DFT results

We ran PBEsol on PtNi2Cu3 in P3m1 and found that its near-Fermi-level density of states (DOS, window half-width ≈ 0.2 eV) is 0.927 states/eV per atom, its spin polarisation of the electronic states near the Fermi level is -36.78 %, its G_H is 85.12 GPa, its VRH-averaged elastic modulus E is 224.4 GPa, its elastic constant C11 is 361.2 GPa and its elastic constant C12 is 147.1 GPa.
When an In substitutional on Zn in Cd3Se3TeZn in Pm (1/4 substitution) is calculated with PET-OMat-S (machine-learned potential), the substitution energy E_sub is 0.60 eV.
When C2Hf4N3Zr(100) surface in C2/m (slab thickness = 9.3 Å) is calculated with HSE12 (remark: doubtful: it includes the strain energy of another functional's geometry), the specific surface energy is 2.96 J/m2.
When a neutral missing Zr atom (next to 12 Co and 4 Zr) in Co8NiZr3 in Cm (simulation box of 36 atoms) is calculated with HSE06, the near-Fermi-level density of states (DOS, window half-width ≈ 0.4 eV) is 0.417 states/eV per atom, the spin polarisation of the electronic states near the Fermi level is 2.58 %, the total spin magnetic moment of the cell is 38.11 μ_B and the maximum local spin moment is 2.075 μ_B.
We ran PBEsol on the (10-11) surface of Fe3Ga2 in R-3m (4.2 Å film) and found that its total magnetic moment per atom is 1.26 μ_B/atom.
When Cl6K2S(110) surface in C2/m (slab thickness = 11.1 Å) is calculated with PBEsol+D3 (remark: doubtful: it includes the strain energy of another functional's geometry), the specific surface energy is 0.27 J/m2.
We ran r2SCAN on an Ag substitutional on Ga in digallium pentatelluride in I4/m (1/8 substitution) and found that its substitution energy E_sub is 2.06 eV.
When an As substitutional on S (site 3 of 3) in PtS3TeZr in P3m1 (8.33% As doping) is calculated with HSE06, the calculated occupied-unoccupied gap is 0.000 eV.